Calculated properties

trigonal lead bismuth oxybromide (No. 156); r2SCAN; calculated bandgap: 2.35 eV; vs experiment: PbBiO2Br (I4/mmm): band gap = 2.47 eV
hexagonal intermetallic Re4Tc (No. 194); r2SCAN; calculated bandgap: 0.00 eV
alpha-PbO2-type calcium chloride; r2SCAN+rVV10; calculated bandgap: 6.15 eV; vs experiment: CaCl2 (Pnnm): band gap = 10.5 eV (single crystal, XPS and quantum yield)
cotunnite-type CaH2 (Pnma); r2SCAN; calculated bandgap: 3.51 eV